DFT results

formula & space group & functional & result & experiment \\
\hline
NiRuS$_4$ & No. 14 & r2SCAN shifted to the HSE06 gap & refractive index at 589 nm in a direction 22° from the a axis 3.79; index of refraction at 589 nm along a principal axis tilted 43° from b 3.98; principal refractive index at 589 nm (axis inclined 49° to c) 4.18 & - \\
Pb$_6$(Te$_2$O$_6$)(TeO$_3$)$_2$Br$_4$ & No. 12 & r2SCAN shifted to the HSE06 gap & principal refractive index at 589 nm (axis inclined 32° to c) 2.22; refractive index for 589 nm light polarised parallel to the b-axis 2.34; refractive index at 589 nm in a direction 48° from the a axis 2.35 & - \\
CsMgUBr$_6$ & No. 163 & r2SCAN+U shifted to the HSE06 gap & RI at 589 nm (polarization ⊥ c) 1.77; refractive index n$_c$ at 589 nm 1.74 & - \\
Rb$_5$CuO$_2$(CO$_3$) & No. 25 & r2SCAN shifted to the HSE06 gap & a-axis refractive index at 589 nm 1.61; refractive index for 589 nm light polarised parallel to the b-axis 1.69; refractive index n$_c$ at 589 nm 1.67 & - \\
K$_2$VSeS$_2$ & No. 2 & r2SCAN+rVV10 shifted to the HSE06 gap & refractive index at 589 nm in a direction 6° from the a axis 2.15; RI (λ = 589 nm, close to the ac-plane normal) 2.39; principal refractive index at 589 nm (axis nearly normal to the ab plane) 2.80 & - \\
MnIn$_6$Cl$_8$ & No. 148 & r2SCAN+U+rVV10 shifted to the HSE06 gap & RI at 589 nm (polarization ⊥ c) 2.37; refractive index n$_c$ at 589 nm 2.52 & - \\
Cs$_2$BaPb$_2$Se$_4$ & No. 12 & r2SCAN+rVV10 shifted to the HSE06 gap & principal refractive index at 589 nm (axis inclined 52° to c) 2.69; refractive index at 589 nm in a direction 24° from the a axis 2.75; refractive index for 589 nm light polarised parallel to the b-axis 3.07 & - \\
Sr$_2$SnSe$_4$ & No. 40 & r2SCAN+rVV10 shifted to the HSE06 gap & a-axis refractive index at 589 nm 2.61; refractive index for 589 nm light polarised parallel to the b-axis 2.57; refractive index n$_c$ at 589 nm 2.67 & - \\
InThNS$_2$ & No. 129 & r2SCAN shifted to the HSE06 gap & RI at 589 nm (polarization ⊥ c) 2.83; refractive index n$_c$ at 589 nm 3.29 & - \\
Zn$_2$(TeO$_3$)Cl$_2$ & No. 56 & r2SCAN+rVV10 shifted to the HSE06 gap & a-axis refractive index at 589 nm 1.89; refractive index for 589 nm light polarised parallel to the b-axis 1.89; refractive index n$_c$ at 589 nm 1.87 & - \\
Cu3B2P2O9(HPO4)(OH)2 & Cc & r2SCAN shifted to the HSE06 gap & refractive index n$_c$ at 589 nm 1.64; refractive index for 589 nm light polarised parallel to the b-axis 1.70; n(589 nm) for E ⊥ bc 1.77 & - \\
C8H12N2O3 & P-1 & r2SCAN+rVV10 shifted to the HSE06 gap & refractive index at 589 nm in a direction 15° from the a axis 1.51; principal refractive index at 589 nm (axis inclined 45° to c) 1.92; index of refraction at 589 nm along a principal axis tilted 42° from b 1.94 & - \\
MgZr$_4$(PO$_4$)$_6$ & No. 7 & r2SCAN shifted to the HSE06 gap & principal refractive index at 589 nm (axis inclined 57° to c) 1.68; refractive index for 589 nm light polarised parallel to the b-axis 1.68; refractive index at 589 nm in a direction 22° from the a axis 1.69 & - \\
K$_2$Ru(OH)$_6$ & No. 2 & r2SCAN shifted to the HSE06 gap & principal refractive index at 589 nm (axis inclined 42° to c) 1.80; index of refraction at 589 nm along a principal axis tilted 48° from b 1.80; refractive index at 589 nm in a direction 18° from the a axis 1.90 & - \\
Ba$_2$Ti$_3$Se$_8$ & No. 12 & r2SCAN+rVV10 shifted to the HSE06 gap & principal refractive index at 589 nm (axis inclined 11° to c) 2.86; refractive index for 589 nm light polarised parallel to the b-axis 3.06; refractive index at 589 nm in a direction 28° from the a axis 3.49 & - \\
Ra$_2$SbCl & No. 166 & r2SCAN+rVV10 shifted to the HSE06 gap & RI at 589 nm (polarization ⊥ c) 2.92; refractive index n$_c$ at 589 nm 3.01 & - \\
Rb$_2$BiSbO$_4$ & No. 5 & r2SCAN shifted to the HSE06 gap & refractive index for 589 nm light polarised parallel to the b-axis 1.91; RI at 589 nm (almost normal to the bc plane) 1.97; principal refractive index at 589 nm (axis inclined 8° to c) 2.10 & - \\
TlYSnBr6 & P-31c & r2SCAN+rVV10 shifted to the HSE06 gap & RI at 589 nm (polarization ⊥ c) 2.17; refractive index n$_c$ at 589 nm 2.09 & - \\
CsPaWO$_6$ & No. 74 & r2SCAN shifted to the HSE06 gap & a-axis refractive index at 589 nm 2.12; refractive index for 589 nm light polarised parallel to the b-axis 2.13; refractive index n$_c$ at 589 nm 2.12 & - \\
NaAcSe$_2$ & No. 166 & r2SCAN+rVV10 shifted to the HSE06 gap & RI at 589 nm (polarization ⊥ c) 2.44; refractive index n$_c$ at 589 nm 2.32 & - \\
C$_{22}$H$_{28}$N$_4$O$_6$ & No. 2 & r2SCAN+rVV10 shifted to the HSE06 gap & principal refractive index at 589 nm (axis inclined 53° to c) 1.54; index of refraction at 589 nm along a principal axis tilted 11° from b 1.81; refractive index at 589 nm in a direction 26° from the a axis 1.82 & - \\
tungsten trioxide & No. 19 & r2SCAN shifted to the HSE06 gap & a-axis refractive index at 589 nm 2.40; refractive index for 589 nm light polarised parallel to the b-axis 2.48; refractive index n$_c$ at 589 nm 2.29 & WO3 (P21/c): refractive index = 2.3, refractive index = 2.5 (single crystal, 298 K, mean of principal indices, modified Chaulnes method) \\
CsK$_2$ZrCl$_8$ & No. 10 & r2SCAN+rVV10 shifted to the HSE06 gap & a-axis refractive index at 589 nm 0.70; refractive index for 589 nm light polarised parallel to the b-axis 1.77; index of refraction at 589 nm for light polarized perpendicular to the ab-plane 1.77 & - \\
YBiTeO$_6$ & No. 163 & r2SCAN shifted to the HSE06 gap & RI at 589 nm (polarization ⊥ c) 2.18; refractive index n$_c$ at 589 nm 2.11 & - \\
Ba2Lu2O5 & P4/mmm & r2SCAN shifted to the HSE06 gap & RI at 589 nm (polarization ⊥ c) 1.98; refractive index n$_c$ at 589 nm 2.05 & - \\
SrCuAlS$_3$ & No. 11 & r2SCAN shifted to the HSE06 gap & principal refractive index at 589 nm (axis inclined 34° to c) 2.48; refractive index at 589 nm in a direction 51° from the a axis 2.59; refractive index for 589 nm light polarised parallel to the b-axis 2.60 & - \\
Bi2ScS4Br & C2/m & r2SCAN+rVV10 shifted to the HSE06 gap & principal refractive index at 589 nm (axis inclined 12° to c) 3.11; refractive index at 589 nm in a direction 38° from the a axis 3.33; refractive index for 589 nm light polarised parallel to the b-axis 3.35 & - \\
CsTiSbO$_4$ & No. 11 & r2SCAN+rVV10 shifted to the HSE06 gap & refractive index at 589 nm in a direction 11° from the a axis 1.92; refractive index for 589 nm light polarised parallel to the b-axis 2.00; principal refractive index at 589 nm (axis inclined 44° to c) 2.04 & - \\
Ag$_3$(PO$_4$)$_2$ & No. 14 & r2SCAN shifted to the HSE06 gap & refractive index for 589 nm light polarised parallel to the b-axis 3.35; refractive index at 589 nm in a direction 15° from the a axis 3.27; principal refractive index at 589 nm (axis inclined 21° to c) 3.17 & - \\
Tl2Pu2HfSe6 & C2/m & r2SCAN+rVV10 shifted to the HSE06 gap & index of refraction at 589 nm for light polarized perpendicular to the ab-plane 2.68; a-axis refractive index at 589 nm 2.93; refractive index for 589 nm light polarised parallel to the b-axis 3.03 & - \\
Bi$_2$CuUS$_6$ & No. 146 & r2SCAN+rVV10 shifted to the HSE06 gap & RI at 589 nm (polarization ⊥ c) 3.85; refractive index n$_c$ at 589 nm 3.48 & - \\
Pb2InPuBr8 & P2/m & r2SCAN+rVV10 shifted to the HSE06 gap & principal refractive index at 589 nm (axis inclined 21° to c) 2.08; refractive index at 589 nm in a direction 20° from the a axis 2.11; refractive index for 589 nm light polarised parallel to the b-axis 2.14 & - \\